Calculated properties

Cs3AcAsO3(AsO4) [P3m1, #156]
functional: HSE06
calculated band-gap energy: 4.86 eV